Calculated properties

Calculations on Si-terminated hexagonal MoSi2(10-11) with adsorbed CH3C(CH)N with rev-vdW-DF2 yield a r(C–N) within the adsorbate of 1.36 Å. With DD-PBE0, we obtain for fluorine substituting for oxygen in amorphous indium gallium oxide with In:Ga = 3:1 (In–O bond distances of 2.06, 2.07 and 2.10 Å at this oxygen site before the defect is introduced) (remark: a learned potential made the glass; not checked against measurements; one site in one model) an incorporation energy of ½F2 into the O vacancy (initial charge 0, final charge +1, Fermi energy at the CBM, negative if exothermic) of -4.44 eV and an incorporation energy of ½F2 into the O vacancy (initial charge +2, final charge +1, Fermi energy at the CBM, negative if exothermic) of -4.41 eV. With r²SCAN+rVV10, we obtain for H2S adsorbed on bare monoclinic HfO2(001) (coverage 0.95 per nm², intact) (remark: not checked against measurements; the surface is metastable, as it has a lower form; at best metastable, as a reacted form is lower in r2SCAN+rVV10) an Ead (negative values indicate attraction to the surface) of -1.07 eV. With HSE06 on r²SCAN geometries, we obtain for β-Ga2O3 (C2/m) with 8.33% Zr occupancy of the Ga sublattice (N_Zr = 3.2×10²¹ cm⁻³) (neutral impurity under periodic boundary conditions, site surrounded by 6 O, cell held at the undoped r2SCAN lattice, without spin-orbit coupling) (remark: this method missed its lab check; the Fermi level is uncertain) an EF − E_VBM of 5.981 eV and a shift of the absorption edge to higher energy of 1.855 eV. Calculations on the reaction Si(CH3)2(OCH(CH2N(CH3)2)(CH3))* → dmap* + Si(CH3)2* on Cu(111) (dmap: 1-dimethylamino-2-propoxide) with RPBE//rev-vdW-DF2 yield an activation energy (Ea) relative to the adsorbed reactant state of 1.25 eV. With RPBE//rev-vdW-DF2, we obtain for Mo/N-terminated β-Mo2N(001) with adsorbed CH2CHCCH (remark: the same calculation in rev-vdW-DF2 missed its lab check; the program warned about an electronic state) an adsorption energy, with more negative values meaning stronger binding of -2.21 eV and a formation energy (reference species: CH4(g), H2(g)) of 4.91 eV. With B3LYP-D4/C-PCM, we obtain for the second intermediate in the aqueous cleavage of the Ge-O bond of Ge(OH)3-OGe(OH)3 (a cluster model of GeO2) by HF2⁻ with NH4⁺ (3 further explicit waters, etchant at 1 mol/L, its parts already together, associative path; at this point: adduct) a germanium–oxygen separation along the bond to the leaving group of 2.013 Å, a new-bond length d(Ge–F) of 1.832 Å and a new bond–leaving group bond angle of 179 degrees. With B3LYP-D4/C-PCM with no outer waters, we obtain for [VO(OH)(H2O)4]⁺ dissolved in water (distorted octahedral geometry, doublet spin state) an O–H distance for the bond involving the most positive hydrogen atom of 0.972 Å, a vibrational ZPE of 304.3 kJ/mol and a coordination number of the V center of 6. Calculations on an In atom (bonded to 6 O; 3.68 Å from the defect) at interstitial H (charge -1; as a hydroxyl; nearest metals In at 2.5 Å, In at 2.6 Å, In at 2.7 Å, Zn at 2.8 Å and In at 2.8 Å) in amorphous In-Ga-Zn oxide (In:Ga:Zn = 3:1:1) with r2SCAN (remark: such values missed their lab check, which had only other elements; a learned potential made the glass; metals trap two of the electrons, and in HSE06 such forms are almost never as stable as charge +1; includes a lasting rearrangement of the glass) yield a ¹¹⁵In quadrupolar coupling constant C_Q of 95 MHz and an EFG tensor asymmetry of 0.85. Calculations on MoCl5 adsorbed on a full inhibitor layer of (dimethylamino)trimethylsilane (bound by SiMe3(NMe2) + H* → SiC3H9* + C2H7N; 2.5 per nm²), less one molecule per cell, on disordered RuO2 adlayer on Ru(0001) with surface OH coverage of 3.8 per nm² (model of native RuOx on Ru) (1.57 nm² of surface per supercell) with r²SCAN+rVV10 (remark: one patch of a glass that a learned potential made) yield a nearest-neighbour distance from the molecule's Cl to surface Ru of 2.35 Å, a nearest-neighbour distance from the molecule's Mo to surface O of 1.74 Å, a height of the precursor Mo atom above the topmost heavy atom of the undisturbed layer of 0.0 Å and a net Bader charge of the adsorbed molecule of -0.15 e. Calculations on the reaction Si-O + NH3 → Si-NH2 + H-O of one molecule with one Si-O bond in amorphous Si2N2O (at one 1.61 Å bond picked as typical, with the attacked Si bonded to 1 O and 3 N, and the leaving O to 2 Si at an angle of 163° to the bond) with transition-state theory on r²SCAN+rVV10 (remark: not checked against measurements; a learned potential made the glass; other bonds change too; the highest of 2 saddles; a higher saddle may lie on the way; no tunnelling or back reaction) yield a log10 of the reaction rate per bond in s⁻¹ at 400 °C, in equilibrium with the gas at 1 bar of -17.6 and a log10 of the reaction rate per bond in s⁻¹ at 900 °C, in equilibrium with the gas at 1 bar of -7.9. With RPBE at r²SCAN's lattice, we obtain for a C_i center in α-quartz SiO2 (P3221) (charge 0, C1 symmetry, local vibrational mode: the highest of 2, mainly a stretch of O-C) (remark: its lab check passed, but had no case like this) a harmonic wavenumber of 1622 1/cm. Calculations on the step along [011] on the Al-ended (100) surface of NiAl (Pm-3m) (unreconstructed, one layer high, from the vicinal (3 -1 1) surface with terraces 6.1 Å wide, lowest-energy edge termination in PBEsol at midway chemical potentials, whose least coordinated atom is Al with 7 neighbours, with 1 fewer Al atom per period than the crystal and its terraces would have, for the Ni atom with 13 neighbours within 2.98 Å) with PBEsol yield a displacement u⊥ from the bulk lattice site (normal to the vicinal plane, positive outwards) of -0.02 Å, an average bond length change relative to bulk of -0.1 % and a centre of the occupied d band (εd − EF) of -2.35 eV. With harmonic transition-state theory on optB88-vdW//rev-vdW-DF2, we obtain for the reaction MoCpN(CO)* → MoCpN* + CO* on Mo(110) (remark: the same calculation in rev-vdW-DF2 missed its lab check on barriers) a log10(kf/s⁻¹) at 200 °C of 5.2, a log10(kf/s⁻¹) at 300 °C of 6.7, a log10(kf/s⁻¹) at 400 °C of 7.7 and a log₁₀(k_−1/s⁻¹), reverse step, per site with θ = 1 for each reacting adsorbate, T = 300 °C of 11.9. Calculations on a C atom (in C10H9Ru; bonded to 2 C and Ru, and to Ir of the surface) of the adsorbed product of the step RuCp2 → C10H9Ru* + H* (RuCp2 dissociates at a C-H bond of a ring) on 0.25 ML O(fcc)/Ir(111)-(2×2) (at a coverage of 0.98/nm²) with PBEsol ΔSCF on r²SCAN+rVV10 geometries (remark: not checked against measurements; the product may have lower forms) yield a work-function-corrected C 1s BE shift (adsorbate-free surface Φ added) relative to C bonded to H, 2 C and Ru in gas-phase Ru(C5H5)2 of -0.62 eV. With PBEsol on HSE06 geometries, we obtain for an Ir_Ga center in ZnGaInO4 (P2/m) (Ga and Zn ordered in rows, charge +3, spin 1/2, about Cs symmetry, nucleus: In with 6 O at 2.15 to 2.33 Å, 3.73 Å from the atom with the most spin) (remark: the isotropic part lacks core polarization) an indium-115 isotropic HFC constant of -9.53 MHz and an axial hyperfine parameter b for indium-115 (with A∥ = a + 2b) of -0.12 MHz.